NaCuS in P4/nmm
functional: r2SCAN+D3(BJ)
remark: doubtful: it includes the strain energy of another functional's geometry
heat of formation: -0.81 eV per atom

Ba6Na2CdIn3 in Immm
functional: BEEF-vdW
remark: doubtful: it includes the strain energy of another functional's geometry
heat of formation: -0.28 eV per atom

AsGa2InN2 in P3m1
functional: LDA
heat of formation: -0.20 eV per atom

HgYOSe in C2
functional: r2SCAN
remark: doubtful
heat of formation: -2.17 eV per atom